With r²SCAN+rVV10, we obtain for the reaction SiH3Cl(g) → SiH3* + Cl* (dissociative adsorption) at the two atoms of one dimer (bare Ge and bare Ge) on otherwise Cl-covered Ge(001)-2×1 (2.56 nm² cell) a Si-Ge distance at the transition state (a bond that the reaction forms) of 2.82 Å, a Cl-Ge distance at the transition state (a bond that the reaction forms) of 2.32 Å, a Si-Cl distance at the transition state (a bond that the reaction breaks) of 2.42 Å and a lower bound on the transition state's imaginary frequency of 242 cm-1.